compound; case; functional; remark; ⁶⁷Zn NMR quadrupolar coupling parameter C_Q [MHz]
InGaZnO4 quenched into the amorphous state at 270 K ps⁻¹; Zn atom (bonded to 4 O at 1.90 to 2.31 Å), pristine structure from quench run 8; HSE06 on r2SCAN geometries; "such values missed their lab check; a learned potential made the glass"; -35.2